PBEsol predicts that monoclinic Co2PdNiGe4 (Pm) (uniaxial [010] strain of -1%) has a d_max from Ni to its first coordination shell of 2.864 angstrom and an average transverse strain of 0.416 %.
PBE gives orthorhombic nickel monosilicide (Pmmn) a d_max from Ni to its first coordination shell of 2.682 angstrom.